Calculated properties

With MACE-MPA-0+D3(BJ) (machine-learned potential), we obtain for CsPdO6Cl [P312] a volume per atom of 16.0 A^3/atom.
With PBEsol, we obtain for hexagonal potassium dichloroiodate [#194] an enthalpy of formation of -1.20 eV per atom.